Simulation summary

Compound  Case  Theory  Remark  Bader effective charge of carbon in the ground state [e]  C Bader charge (core-hole state, incl. hole charge) [e]  Extra electrons in the adsorbate's Bader volumes with the core hole relative to the ground state (overestimate of charge transfer)  Range of initial-state C 1s core-level shifts among like atoms (max − min) [eV]
SiO2(101) (α-cristobalite, single SiOH: 4.9 nm⁻²)  C atom (in C3H7O2Si; bonded to 3 H and Si; one of 2 alike) of the adsorbed product of the step O-SiMe2(NMe2)* + HCOOH → O-SiMe2(O2CH)* + HNMe2 (earlier: SiMe2(NMe2)2 binds at O-H and loses NMe2 as HNMe2), adsorbed at an areal density of 0.61/nm²  r²SCAN on r²SCAN+rVV10 geometries  the product may have lower forms  -0.83  -1.44  0.08  0.11